{"compound": "Fe2AlGe", "space_group": "Fm-3m", "system": "Si_Ge, 1 in every 8 substituted", "method": "PBEsol+DMFT", "long-time d-shell moment in the paramagnet (maximum over sites) [μB]": 0.259, "largest unscreened (instantaneous) d-shell local moment [μB]": 1.637}
{"compound": "CsCl-type RuSi", "space_group": "Pm-3m", "method": "PBEsol+DMFT", "long-time d-shell moment in the paramagnet (maximum over sites) [μB]": 0.024, "largest unscreened (instantaneous) d-shell local moment [μB]": 1.397}